formula  space group  case  method  remark  result
a-Si<sub>3</sub>N<sub>4</sub> with an areal density of 4.3 per nm² for NH<sub>2</sub> and 4.3 per nm² for NH  -  reaction N-[C6H12BO2]* + MoO2Cl2 → N-MoOCl2(O[C6H12BO2])* at a full inhibitor layer of pinacolborane (bound by HBpin + H* → BC6H12O2* + H2; 1.7 per nm²), less one molecule per cell,, 1.16 nm² cell, gas at 10 Pa  transition-state theory on optB88-vdW//r2SCAN+rVV10  not checked against measurements; its edge-sharing tetrahedra may be unusually reactive; one patch of a glass that a learned potential made; the slab has a lower form; with estimated vibrations  log10 of the first-order rate constant for reaction of the adsorbed species, in s⁻¹, at 400 °C -3.6
Cl_O in amorphous In-Ga-Zn-O (In:Ga:Zn = 4:2:3)  -  at an O site originally bonded to In at 2.05 Å, In at 2.10 Å, In at 2.11 Å, Fermi level at the conduction band minimum, against ½Cl2 and ½O2  DD-PBE0  a learned potential made the glass; not checked against measurements; one site in one model  E<sub>form</sub>, charge state +1 2.12 eV
the aqueous cleavage of the Si-Si bond of SiH(OH)-Si on an edge of a ten-atom cage cut from silicon and capped with H, as on a (100) face (a cluster model of silicon) by HF2⁻  -  3 further explicit waters, etchant at 1 mol/L, associative path  r2SCAN-D4/SMD//B3LYP-D4  this method missed its lab check; the vibrations don't confirm a saddle  Gibbs free energy barrier at 25 °C (largest rise from the reactants or any preceding minimum) 51.1 kJ mol⁻¹; decadic logarithm of the Eyring–Polanyi rate per bond in s⁻¹ at 25 °C with etchant at 1 mol dm⁻³ 3.8
Cl-passivated Si(001)-2×1  -  reaction AsH3(g) + Cl* → AsH2* + HCl(g) (exchange with a surface group; the two bonds swap partners) at a surface Ge atom next to Si, 2.36 nm² cell  rev-vdW-DF2//r2SCAN+rVV10  not checked against measurements; includes a rearrangement after desorption  overall energy barrier including desorption (largest rise from any state to a subsequent one) 0.77 eV
amorphous SiO<sub>2</sub> with a methylated surface, used as a model of SiOCH, having 2.8 Si-CH<sub>3</sub> and 1.4 OH per square nanometer  -  reaction O-[C3H9Si]* + Ir(acac)3 → O-Ir(acac)2* + [C3H9Si]acac (Ir(acac)3 = tris(acetylacetonato)iridium) at a full inhibitor layer of (dimethylamino)trimethylsilane (bound by SiMe3(NMe2) + H* → SiC3H9* + C2H7N; 0.7 per nm²), 1.45 nm² cell, gas at 10 Pa  transition-state theory on HSE06-D3(BJ)//r2SCAN+rVV10  not checked against measurements; crowded by its periodic images; from a constrained structure, not a true saddle; one patch of a glass that a learned potential made; the slab may have a lower form; with estimated vibrations  log10 of the first-order rate constant for reaction of the adsorbed species, in s⁻¹, at 250 °C -32.9
α-Ga<sub>2</sub>O<sub>3</sub>  R-3c  Ti incorporated on the Ga sublattice (TiGa), charge +1, no free-carrier scattering, averaged over directions  HSE06 (partly with r2SCAN force constants) + T-matrix and Boltzmann transport  the same calculation in r2SCAN missed its lab check on dopants that give free carriers; the defect's scattering is probably a little low  κ<sub>L</sub> at 300 K with 1 × 10¹⁷ defects/cm³ 14.7 W/(m·K); κ<sub>L</sub> at 300 K with 1 × 10¹⁸ defects/cm³ 14.7 W/(m·K); phonon thermal conductivity at 300 K and a defect density of 1 × 10¹⁹ cm⁻³ 14.6 W/(m·K); lattice thermal conductivity κ<sub>L</sub> (300 K, 1e20 defects/cm³) 14.2 W/(m·K); 300 K lattice thermal conductivity at a defect density of 1E21 cm-3 11.7 W/(m·K)
zinc-blende InP  F-43m  Mo on In's site, with the pure elements as reservoirs  rev-vdW-DF2 with HSE06 band edges  not checked against measurements  E<sub>form</sub> (E<sub>F</sub> at midgap) 1.75 eV; defect charge state q (E<sub>F</sub> at midgap) 1 e
reactant complex of the gas-phase abstraction Ni(dmap)2 + OH → Ni(CH3N(CH3)CH2C(CH3)O)(dmap) + H2O  -  doublet; dmap: 1-dimethylamino-2-propoxide  PW6B95-D3(BJ)//ωB97X-D3(BJ)  not checked against measurements  enthalpy at 298 K with respect to the infinitely separated reactants -135.0 kJ mol⁻¹
H–Si(111) (one Si–H bond per top-layer atom)  -  C atom (in C5H3F6O2; bonded to 3 F and C; one of 2 alike) of reacted hexafluoroacetylacetone (enol) (turned into C5H3F6O2 (with H from the slab, on Si)), coverage 0.87 per nm²  HSE06 ΔSCF on r2SCAN+rVV10 geometries  its lab check passed, but had no case like this; other products may be lower; less sure, as electrons probably drifted into a level that the hole pulls down  carbon 1s ionisation energy referred to the adsorbate-free surface's vacuum level after calibration against a single measured line 297.29 eV
intrinsic stacking fault on (1 1 1) with displacement vector 1/6[1 1 -2] in fcc Cu  -  -  PBEsol + Landauer transport  the same calculation in r2SCAN missed its lab check  Sharvin-corrected specific resistance 0.0557 fΩ m²; ⟨R⟩, average electron reflection probability 5.86 %; Landauer conductance per unit area 1.051 ×10¹⁵ S/m²
isolated Xe⁰–Re⁰ atom pair  -  lowest electronic state found, classical scattering by the repulsive part of the potential, by centre-of-mass energy  scalar-relativistic r2SCAN  not checked against measurements  diffusion cross section at 100 eV 5.92 Å²; diffusion cross section at 300 eV 3.82 Å²; diffusion cross section at 1000 eV 2.18 Å²; diffusion cross section at 3000 eV 1.23 Å²
hydroxylated monoclinic HfO2(-111), with 2.3 terminal OH and 2.3 bridging OH per nm²  -  surface Hf atom (bonded to 6 O, and to O of the adsorbate; 2.0 Å below the adsorbate-free surface's top heavy atom) beside intact adsorbed acetone, coverage 0.76 per nm²  r2SCAN on r2SCAN+rVV10 geometries  a bond of the surface opens  Bader charge on Hf in the ground state 2.65 e; QTAIM charge of Hf in the presence of the core hole, including the hole's charge 2.80 e
a-In–Ga–Zn–O with cation ratio In:Ga:Zn = 1:1:2  -  O atom (bonded to 1 In and 3 Zn at 1.94 to 2.25 Å), defect-free, quenched sample 3  LAK on r2SCAN geometries  such values missed their lab check; a learned potential made the glass  ¹⁷O C_Q -1.43 MHz
silicon–bromine bond cleavage by HF in aqueous media on a halogen-etched silicon surface modeled as a SiH<sub>2</sub>(SiH<sub>3</sub>)–Br cluster  -  3 further explicit waters, etchant at 1 mol/L, associative path  PBE0-D3(BJ)/SMD//B3LYP-D4  this method missed its lab check; in ωB97M-V/SMD it lies below a neighboring minimum, so is no barrier from that side  Gibbs energy change at 25 °C on going from the separated reactants to transition state 1 (Si-F formation accompanied by 2 H transfers) 27.9 kJ mol⁻¹
GeS<sub>2</sub> with an amorphous structure  -  reaction Ge-S + H2O → Ge-OH + H-S of one molecule with one Ge-S bond, at one 2.15 Å bond picked for a low transition state, with the attacked Ge bonded to 3 S, and the leaving S to 2 Ge at an angle of 105° to the bond  r2SCAN+rVV10  this method missed its lab check on reaction energies; a learned potential made the glass; the attacked bond doesn't fully break  energy of the product minus that of the free molecule plus the empty glass -0.81 eV
reaction CI<sub>2</sub>(g) → CI(g) + I(g)  -  -  PBE0-D3(BJ)//ωB97X-D3(BJ)  not checked against measurements  bond dissociation energy at 0 K 2.16 eV
wurtzite AlN co-doped with Zn (4.17% of cation sites) and Si (4.17% of cation sites)  -  stress-free, one quasi-random Al44Zn2Si2N48 cell  r2SCAN+rVV10  -  ECN of Al 4.0; average bond length of Al 1.887 Å; ECN of Zn 4.0; average bond length of Zn 2.016 Å; ECN of Si 4.0; average bond length of Si 1.774 Å
AlF<sub>3</sub>(ads) on RuAl(100) with Al termination  -  -  detailed balance with unit sticking on RPBE//rev-vdW-DF2  the same calculation in rev-vdW-DF2 missed its lab check on binding energies  common logarithm of the desorption rate coefficient k<sub>des</sub> in s⁻¹ at 200 °C -4.8; common logarithm of the desorption rate coefficient k<sub>des</sub> in s⁻¹ at 300 °C -1.0; common logarithm of the desorption rate coefficient k<sub>des</sub> in s⁻¹ at 400 °C 1.6
clean (001) surface of C54-type TiSi<sub>2</sub>  -  Mo(C6H6)2 adsorbed, 1.57 nm² cell  r2SCAN+rVV10  not checked against measurements; a lower, reacted state exists; a structure isn't fully relaxed; the slab has a lower form  molecular adsorption energy, E(surface + molecule) − E(surface) − E(molecule) -0.94 eV
a free-standing (10-10) film of 12 cation layers cut from α (corundum, R-3c) Al2O3  -  indexed on a 4.8 × 4.8 × 13.0 Å cell, with 3 H2O taken up on each face per 62 Å² cell  r2SCAN+rVV10  not checked against measurements  effective CN in cation plane 1, numbered from the surface inward and averaged over both faces 4.9; effective CN in cation plane 2, numbered from the surface inward and averaged over both faces 5.5; effective CN in cation plane 3, numbered from the surface inward and averaged over both faces 5.7; effective CN in cation plane 4, numbered from the surface inward and averaged over both faces 5.8; effective CN in cation plane 5, numbered from the surface inward and averaged over both faces 5.8; effective CN in cation plane 6, numbered from the surface inward and averaged over both faces 5.8
gas-phase reaction between MoF<sub>6</sub> and CH<sub>3</sub> yielding MoF<sub>5</sub> and CH<sub>3</sub>F by abstraction  -  -  PBE0-D3(BJ)//ωB97X-D3(BJ)  the same calculation in ωB97M-V missed its lab check on transition metals' reaction enthalpies  enthalpy of reaction at 298 K -100.8 kJ mol⁻¹
clean tungsten (110) surface  -  reaction Ru(EtCp)2 → C14H17Ru* + H* (by C-H scission; Ru(EtCp)2 = bis(ethylcyclopentadienyl)ruthenium) at a full inhibitor layer of butanal (bound by butanal → C4H7O* + ½ H2; 4.0 per nm²), 1.48 nm² cell  rev-vdW-DF2//r2SCAN+rVV10  not checked against measurements  apparent barrier (transition state vs. separated reactants) 1.69 eV; transition-state energy relative to the adsorbed state 2.26 eV; transition-state destabilization by the inhibitor (positive if raised), inhibited minus uninhibited surface at their respective best sites 5.15 eV; adsorbed-product state energy with respect to the isolated reactants 0.99 eV
TaO⁻ formation by electron attachment to gas-phase TaOI with loss of a neutral iodine atom  -  -  PBE0-D3(BJ)//ωB97X-D3(BJ)  not checked against measurements; a ground state's spin is unsure  reaction threshold energy from thermochemistry at 0 K 2.20 eV
gas-phase reaction CH3NHCN → CH2NCN + H2  -  -  transition-state theory on ωB97M-V//PBE0-D3(BJ) with Lindemann falloff  this method missed its lab check on main-group rates  log10 of the rate constant in s⁻¹ at 300 °C in 100 Pa of N<sub>2</sub> -23.5